low cristobalite (silicon(IV) oxide)
functional: PBE+D3
remark: doubtful: it includes the strain energy of another functional's geometry
energy relative to the P3221 structure: 26.70 meV/atom

elemental selenium in Pm-3m
functional: PET-MAD-S 1.6 (machine-learned potential)
remark: doubtful: it includes the strain energy of another functional's geometry
energy relative to the P3221 structure: 240.5 meV/atom

beta-quartz GeO2 in P6222
functional: DFT-PBE
energy relative to the P3221 structure: 102.4 meV/atom